Q: What does PET-OMAD-S+D3(BJ) (machine-learned potential) give for a two-dimensional crystal of Bi2 I2 S1 Se1 (Pm) (layer number N = 1)?
A: The energy of formation is -0.49 eV per atom.

Q: What does rev-vdW-DF2 give for C7 Ta5 V2 (R-3m) (remark: doubtful: it includes the strain energy of another functional's geometry)?
A: The energy of formation is -0.61 eV per atom.